H₂O adsorbed at the bare (101̄0) facet of AlN, coverage 1.08 per nm², reacted: split into OH (on Al) and H (on N), 1 O-H bond opened by r2SCAN+rVV10 (remark: not checked against measurements) -> energy of reactive adsorption from the gas phase, negative for exothermic adsorption -3.17 eV